Computed values

| Compound | System | Method | Remark | Result |
|---|---|---|---|---|
| clean Si(111)-2×2 adatom surface | reaction Sb(CH3)3(g) → Sb(CH3)2* + CH3* (dissociative adsorption; Sb(CH3)2 goes to the Si rest atom and CH3 to the Si adatom) at an adatom and the nearest rest atom (bare Si and bare Si), lateral cell area of 1.54 nm² | HSE06-D3(BJ)//r2SCAN+rVV10 | not checked against measurements | energy of the product relative to the separated reactants -2.96 eV |
| reaction TaCp2(NH)* → TaCp(NH)* + (Cp)* on N-terminated ε-TaN(10-11) | - | optB88-vdW//rev-vdW-DF2 | this method puts whole depositions too far uphill | Δ<sub>r</sub>E for separately adsorbed species -0.64 eV |
| the reaction SiH3SiH2* → SiH3* + SiH2* on Ru/Si-terminated CsCl-type RuSi(110) precovered with 8.2 Si per nm² | 0.97 nm² cell | RPBE//rev-vdW-DF2 | not checked against measurements; the surface itself rearranges; an adsorbed state may be short-lived; a pose with a barely broken bond is lower | Δ<sub>r</sub>E for separately adsorbed species -0.86 eV |
| otherwise clean GaSb(110) surface | reaction SiH3* → SiH2* + H* (decomposition of an adsorbed fragment; the group's H moves to a surface Ga atom that is two bonds from its site, and its Si atom bonds to a surface Sb atom that is bonded to its site) at two bonded surface atoms (Ga-SiH3 and Sb-H), lateral cell area of 1.58 nm² | r2SCAN+rVV10 | not checked against measurements | reaction energy 0.71 eV; reaction energy to the product at the most stable site found 0.64 eV |
| Ti(0001) clean surface | reaction SiH4 → SiH3* + H* (dissociative adsorption), lateral cell area of 1.19 nm² | rev-vdW-DF2//r2SCAN+rVV10 | not checked against measurements; its electronic state is in doubt; other bonds change too; r2SCAN+rVV10's magnetism here may be an artefact | energy of the product relative to the separated reactants -4.42 eV |
| CH<sub>3</sub>C(CH)O_ads → CH<sub>3</sub>CCH_ads + O_ads on aluminum-terminated NiAl(100) | - | r2SCAN+rVV10//rev-vdW-DF2 | not checked against measurements | Δ<sub>r</sub>E for separately adsorbed species -0.64 eV |
| surface reaction Ir(CH<sub>2</sub>CHCH<sub>2</sub>)(CO)<sub>3</sub>(ads) + O(ads) → Ir(CO)<sub>3</sub>(ads) + CH<sub>2</sub>CH(CH<sub>2</sub>)O(ads) on Ir(100) | - | optB88-vdW//rev-vdW-DF2 | this method puts whole depositions too far uphill | Δ<sub>r</sub>E for separately adsorbed species -0.24 eV |
| amorphous Nb2O5 | reaction Nb-O + H2S → Nb-SH + H-O of one molecule with one Nb-O bond, at one 3.39 Å bond picked for a low transition state, with the attacked Nb bonded to 5 O, and the leaving O to 2 Nb at angles of 113° and 134° to the bond | r2SCAN on r2SCAN+rVV10 geometries | the same calculation in r2SCAN+rVV10 missed its lab check on reaction energies; a learned potential made the glass; other bonds change too; the search is unsure in glasses with a metal; the attacked bond doesn't fully break; counted from a lower form of the glass | ΔE<sub>r</sub> with respect to the isolated gas molecule and the empty glass host (exothermic if < 0) -0.16 eV |
| surface reaction NO(ads) → N(ads) + O(ads) on Si/Ti-terminated Ti<sub>5</sub>Si<sub>3</sub>(0001) | - | optB88-vdW//rev-vdW-DF2 | not checked against measurements; the program warned about an electronic state; an adsorbed atom has sunk below the surface | Δ<sub>r</sub>E for separately adsorbed species -6.61 eV |
| the reaction AlH(Me-amd)* → Al(Me-amd)* + H* on Al/Ru-terminated RuAl(110) | Me-amd: N,N'-dimethylacetamidinate | RPBE//rev-vdW-DF2 | this method puts whole depositions too far uphill | Δ<sub>r</sub>E for separately adsorbed species 0.13 eV |
| CH<sub>3</sub>CH<sub>2</sub>CH<sub>2</sub>CH* dissociation to CH<sub>3</sub>CH<sub>2</sub>CH<sub>2</sub>C* and H* on C54-phase TiSi<sub>2</sub>(131) with mixed Si/Ti termination (indexed with a < b < c) | - | RPBE//rev-vdW-DF2 | not checked against measurements | Δ<sub>r</sub>E for separately adsorbed species 0.42 eV |
| OH(ads) → H(ads) + O(ads) on Rh(211) at 7.5 nm⁻² C precoverage | lateral cell area: 1.07 nm² | optB88-vdW//rev-vdW-DF2 | not checked against measurements; the surface itself rearranges; the search may have missed a lower arrangement of the layer; may include a further rebuilding of the surface | Δ<sub>r</sub>E for separately adsorbed species 0.15 eV |
| hydrogenated amorphous silicon-carbon alloy (a-SiC:H) with 42 at.% H (model composition Si<sub>40</sub>C<sub>44</sub>H<sub>60</sub>) | reaction Si-Si + CH3OH → Si-OCH3 + H-Si of one molecule with one Si-Si bond, bond length 2.4 Å, site chosen for a low transition state and low product, attacked atom Si (3 C, 1 Si), leaving atom Si (3 C, 1 Si, at 96°, 101° and 118° to the bond) | PBE0-D3(BJ) on r2SCAN+rVV10 geometries | the same calculation in r2SCAN+rVV10 missed its lab check on reaction energies; the glass is a bond-switching model | ΔE<sub>r</sub> with respect to the isolated gas molecule and the empty glass host (exothermic if < 0) -0.43 eV |
| SiI<sub>2</sub>N(CH<sub>3</sub>)<sub>2</sub>* dissociating to N(CH<sub>3</sub>)<sub>2</sub>* + SiI<sub>2</sub>* on Mo/Si-terminated tetragonal MoSi<sub>2</sub> (110) | - | r2SCAN+rVV10//rev-vdW-DF2 | not checked against measurements; an adsorbate has partly split | Δ<sub>r</sub>E for separately adsorbed species 0.62 eV |
| clean alpha-Al<sub>2</sub>O<sub>3</sub> (1-102) | etch step *OH + *OH → *O + H2O(g) (H2O forming from OH and a neighbouring OH; once the site has reacted with 2 HBr), 1.22 nm² slab model | HSE06-D3(BJ)//r2SCAN+rVV10 | not checked against measurements; the initial surface may have a lower form | reaction energy (products separated) 2.84 eV; energy of reaction to the adsorbed products, before desorption 1.42 eV |
| amorphous Si3N4 with 4.3 NH2 and 4.3 NH per nm² | etch step (*N)2(*NH)SiF + HF(g) + HF(g) → (*N)(*NH)SiF2 + *NH + HF(g) (HF breaking the Si-N back bond (to *N), with a second HF as the proton's relay), at the Si that starts bonded to F at 1.61, N at 1.70, N at 1.78 and N at 1.82 Å, whose 1.78 Å bond breaks, 1.16 nm² cell | HSE06-D3(BJ)//r2SCAN+rVV10 | not checked against measurements; its edge-sharing tetrahedra may be unusually reactive; one patch of a glass that a learned potential made; one site of one small amorphous model; the surface is metastable, as it has a lower form | E(separated products) − E(separated reactants) -1.33 eV; ΔE (separated reactants → adsorbed products) -1.83 eV |